DFT results

a free-standing (100) film of 6 cation layers cut from monoclinic (P21/c) ZrO2, bare by r2SCAN+rVV10 (remark: this method missed its lab check) => change from the bulk in the spacing between cation layers 1 and 2 (counted from the surface, mean of both faces) -2.1 %, change from the bulk in the spacing between cation layers 2 and 3 (counted from the surface, mean of both faces) 0.3 %, change from the bulk in the spacing between cation layers 3 and 4 (counted from the surface, mean of both faces) -0.3 %
free-standing HfO2 slab (parent phase: polar orthorhombic Pca21, orientation: (011), cation layers: 8), c as polar axis, positive polar surface functionalized with NH2⁻ and negative one with H⁺, areal density 1 per 37 Å² each by r2SCAN+rVV10 (remark: not checked against measurements) => change from the bulk in the spacing between cation layers 1 and 2 (counted from the polarization's positive face) -22.7 %, change from the bulk in the spacing between cation layers 2 and 3 (counted from the polarization's positive face) 11.0 %, change from the bulk in the spacing between cation layers 3 and 4 (counted from the polarization's positive face) -3.2 %, change from the bulk in the spacing between cation layers 4 and 5 (counted from the polarization's positive face) 2.5 %, change from the bulk in the spacing between cation layers 5 and 6 (counted from the polarization's positive face) -2.3 %, change from the bulk in the spacing between cation layers 6 and 7 (counted from the polarization's positive face) 4.7 %
6-cation-layer free-standing (001) slab of C2/m θ-Al2O3, indices referred to a 11.8 × 2.9 × 5.6 Å cell, in-plane lattice parameters optimized, as-cut areas used, clean surfaces by r2SCAN+rVV10 (remark: this method missed its lab check; the film left that phase as it relaxed, and what it became depends on the search) => change from the bulk in the spacing between cation layers 1 and 2 (counted from the surface, mean of both faces) 9.4 %, change from the bulk in the spacing between cation layers 2 and 3 (counted from the surface, mean of both faces) 4.4 %, change from the bulk in the spacing between cation layers 3 and 4 (counted from the surface, mean of both faces) 9.2 %
substrate-free GeO2 film (tetragonal rutile, P42/mnm) with (110) orientation and 4 layers of cations, 2×1 in-plane cell, uptake of 2 H2O per face per 36 Å² by r2SCAN+rVV10 (remark: not checked against measurements) => change from the bulk in the spacing between cation layers 1 and 2 (counted from the surface, mean of both faces) 0.0 %, change from the bulk in the spacing between cation layers 2 and 3 (counted from the surface, mean of both faces) -0.1 %
free-standing wz-AlN(10-10) (bulk space group P6_3mc, thickness of 6 cation layers), under +2% biaxial strain, clean surfaces by r2SCAN+rVV10 (remark: this method missed its lab check) => change from the bulk in the spacing between cation layers 1 and 2 (counted from the surface, mean of both faces) -3.2 %, change from the bulk in the spacing between cation layers 2 and 3 (counted from the surface, mean of both faces) -1.2 %, change from the bulk in the spacing between cation layers 3 and 4 (counted from the surface, mean of both faces) -0.3 %
M-phase (P21/c) Hf0.5Zr0.5O2 (-101) film with 8 layers of metal ions and vacuum on both sides, alternating Hf and Zr planes, -1.5% biaxial strain, clean surfaces by r2SCAN+rVV10 (remark: this method missed its lab check) => change from the bulk in the spacing between cation layers 1 and 2 (counted from the surface, mean of both faces) -5.9 %, change from the bulk in the spacing between cation layers 2 and 3 (counted from the surface, mean of both faces) 1.3 %, change from the bulk in the spacing between cation layers 3 and 4 (counted from the surface, mean of both faces) 1.4 %, change from the bulk in the spacing between cation layers 4 and 5 (counted from the surface, mean of both faces) -0.4 %
unsupported 8-cation-layer slab model of the (110) surface of cubic fluorite CeO2 (Fm-3m), H2O coverage of 1 per 42 Å² on each side by r2SCAN+rVV10 (remark: not checked against measurements; sensitive to the arrangement of H) => change from the bulk in the spacing between cation layers 1 and 2 (counted from the face with the higher vacuum level) -5.7 %, change from the bulk in the spacing between cation layers 2 and 3 (counted from the face with the higher vacuum level) 2.7 %, change from the bulk in the spacing between cation layers 3 and 4 (counted from the face with the higher vacuum level) -1.2 %, change from the bulk in the spacing between cation layers 4 and 5 (counted from the face with the higher vacuum level) 1.0 %, change from the bulk in the spacing between cation layers 5 and 6 (counted from the face with the higher vacuum level) -1.2 %, change from the bulk in the spacing between cation layers 6 and 7 (counted from the face with the higher vacuum level) 2.7 %
substrate-free SnO2 film (tetragonal rutile, P42/mnm) with (110) orientation and 4 layers of cations, lateral cell dimensions optimized, as-cut areas used, no adsorbates by r2SCAN+rVV10 (remark: this method missed its lab check) => change from the bulk in the spacing between cation layers 1 and 2 (counted from the surface, mean of both faces) 1.6 %, change from the bulk in the spacing between cation layers 2 and 3 (counted from the surface, mean of both faces) 0.5 %
substrate-free TiO2 film (tetragonal rutile, P42/mnm) with (101) orientation and 2 layers of cations, no adsorbates by r2SCAN+rVV10 (remark: this method missed its lab check) => change from the bulk in the spacing between cation layers 1 and 2 (counted from the surface, mean of both faces) -9.5 %
unsupported (01-12) slab of corundum-type α-Ga2O3 (space group R-3c) containing 6 cation layers, indices defined for lattice constants 5.0, 5.0, 13.4 Å, nothing adsorbed by r2SCAN+rVV10 (remark: this method missed its lab check) => change from the bulk in the spacing between cation layers 1 and 2 (counted from the surface, mean of both faces) -10.0 %, change from the bulk in the spacing between cation layers 2 and 3 (counted from the surface, mean of both faces) 3.2 %, change from the bulk in the spacing between cation layers 3 and 4 (counted from the surface, mean of both faces) -2.4 %